Simulation summary

At the mBJ level, ZnO (space group P3m1) (+2.4% uniaxial strain along [11-20]) shows a calculated energy band gap of 2.51 eV. Experiment gives unstrained ZnO (phase not stated) a band gap of 3.35 eV (bulk, listed as optical band gap).
According to PBE0+SOC, orthorhombic BaCaTi2O6 (space group Pmm2, no. 25) has a calculated energy band gap of 4.53 eV.
According to DFT-LDA, triclinic HfTe2I2 (space group P-1, no. 2) has a calculated energy band gap of 0.81 eV.
According to HSEsol, Pt3Al (space group Pm-3m) (+1% biaxial strain in the (111) plane) has a calculated energy band gap of 0.00 eV.
At the optPBE-vdW level, PbZnS2 (space group I-42d) shows a calculated energy band gap of 1.35 eV.
According to DFT (PBEsol), delafossite CuInO2 (space group R-3m, no. 166) has a calculated energy band gap of 0.36 eV.
According to HSE06 hybrid DFT, monoclinic ZrTiN2 (space group C2, no. 5) (under biaxial strain of -1.5% in the (010) plane) has a calculated energy band gap of 0.00 eV.
According to r2SCANh, orthorhombic Sn2Ge3Se2Te3 (space group Imm2, no. 44) has a calculated energy band gap of 0.39 eV.
According to WC, triclinic SnSiGeO6 (space group P1, no. 1) (under biaxial strain of +2.4% in the (010) plane) has a calculated energy band gap of 2.98 eV.
At the HISS level, trigonal SrRuTeO6 (space group P312, no. 149) (-2.25% (0001) biaxial strain, out-of-plane dimension fixed) shows a calculated energy band gap of 2.93 eV.
According to HSEsol, trigonal Ba2CoZnO2S2 (space group P3m1, no. 156) (under biaxial strain of +3.6% in the (0001) plane) has a calculated energy band gap of 2.66 eV.
According to HSE06 hybrid DFT, tetragonal TaRuCo2 (space group I4/mmm, no. 139) has a calculated energy band gap of 0.00 eV.
At the vdW-DF-cx level, monoclinic FeInO4 (space group P2_1/c, no. 14) (keeping the RuInO4 lattice) shows a calculated energy band gap of 0.00 eV.
At the HSE06+D3 level, monoclinic C9H3Cl2NO2S (space group C2/c, no. 15) (under 1.5 GPa) shows a calculated energy band gap of 3.68 eV.
According to HSE03, tetragonal Rh2ZnAuBi8 (space group I4/mmm, no. 139) has a calculated energy band gap of 0.00 eV.
According to HSE06 hybrid DFT, orthorhombic CdPb3S3Se (space group Pmmm, no. 47) has a calculated energy band gap of 0.62 eV.